We ran r2SCAN meta-GGA on antiperovskite Sr<sub>3</sub>BiN and found that its shear modulus of elasticity is 40.2 GPa and its elastic modulus (E) is 94 GPa.
When H<sub>2</sub>SiO (I4<sub>1</sub>, no. 80) is calculated with r2SCAN+D4, the magnetization M is 0.00 μB per atom.
When LiSbF6 (P42/m) is calculated with GGA-PBE, the volume per atom is 17.4 Å³/atom.
We ran r2SCAN meta-GGA on Y<sub>3</sub>Pt<sub>4</sub>Si<sub>4</sub> (Immm, no. 71) and found that its formation energy from the elements is -1.17 eV atom⁻¹.